With r2SCAN+rVV10, we obtain for C₂₆H₂₂N₂O₁₀S₂ (P-1, no. 2) a C11 of 18.4 GPa, a C12 of 11.2 GPa, a C13 of 16.6 GPa, a C22 of 42.8 GPa, a C23 of 18.0 GPa and a C33 of 37.7 GPa.

With DFT (r2SCAN), we obtain for ScGaO3 (P63cm) an O 2p orbital occupancy per atom of 5.0 and a normalized first moment of the occupied O 2p projected density of states about the VBM of -2.03 eV.

Calculations on Sc8Te (I4/mmm) with DFT (r2SCAN) yield an Im ε_inter at ħω = 0.5 eV of 76, an Im ε_inter at ħω = 0.75 eV of 46, an Im ε_inter at ħω = 1 eV of 35, an Im ε_inter at ħω = 1.25 eV of 24, an Im ε_inter at ħω = 1.5 eV of 18 and an Im ε_inter at ħω = 2 eV of 14.

With DFT (r2SCAN), we obtain for Sc₄Ir₂Cu₃ (P-3m1, no. 164) a Sc 3d contribution to N(EF) in states per eV per Sc atom of 0.56, an Ir 5d contribution to N(EF) in states per eV per Ir atom of 0.21 and a Cu 3d contribution to N(EF) in states per eV per Cu atom of 0.086.

With DFT (r2SCAN), we obtain for SrPtZn₂ (R-3m, no. 166) a Pt 5d orbital occupancy per atom of 9.4, a mean energy of the filled platinum 5d states measured from the Fermi level of -3.20 eV, a Zn 3d orbital occupancy per atom of 10 and a mean energy of the filled zinc 3d states measured from the Fermi level of -7.45 eV.

With DFT (r2SCAN), we obtain for NbWMo₂ (F-43m, no. 216) an average partial charge on niobium by Bader partitioning of 0.70 e, an average partial charge on tungsten by Bader partitioning of -0.53 e and an average partial charge on molybdenum by Bader partitioning of -0.09 e.

With DFT (r2SCAN), we obtain for GeOSe (Cc, no. 9) an average partial charge on germanium by Bader partitioning of 1.77 e, an average partial charge on oxygen by Bader partitioning of -1.24 e and an average partial charge on selenium by Bader partitioning of -0.53 e.

Calculations on CaAs₂S₄ (P1, no. 1) with r2SCAN+rVV10 yield an electric field gradient Vzz at Ca of -1.38 ×10²¹ V/m², an electric field gradient asymmetry η at the calcium nucleus of 0.13, a Ca NQCC (absolute value) of 1.36 MHz and a Ca NQR frequency ν_NQR (highest line) of 0.292 MHz.

With DFT (r2SCAN), we obtain for Y₂ScAu (Imm2, no. 44) an enthalpy of formation of -0.44 eV atom⁻¹.

Calculations on TbFe₂B₂ (I4/mmm, no. 139) with DFT (r2SCAN) yield a net magnetic moment excluding 4f moments of 0.00 μB per formula unit.

Calculations on FrPb₂Cl₅ (I4/mcm, no. 140) with r2SCAN+rVV10 yield an average Bader volume per Fr atom of 40.6 Å3, an average Bader volume per Pb atom of 22.8 Å3 and an average Bader volume per Cl atom of 31.2 Å3.

With hybrid DFT (HSE06), we obtain for YScNi2Sb2 (Pm) a theoretical direct band gap of 0.38 eV, a theoretical E_gap with SO coupling of 0.34 eV and a theoretical direct band gap with SOC of 0.34 eV.